DFT results

DFT-PBEsol run on Sr3ZnTaNbO9 (P3m1) finished: energy of formation = -2.9 eV/atom
DFT-PBEsol run on FeRhCo2 (P4/mmm) finished: volume = 11 Å³/atom
DFT-PBEsol run on Ca2Pb3O8 (C2/m) (remark: doubtful) finished: hole mass (harmonic mean over directions) = 4.881 m_e
r2SCAN+rVV10 run on Sn2GeS6 (R-3), at 2 GPa finished: volume = 21 Å³/atom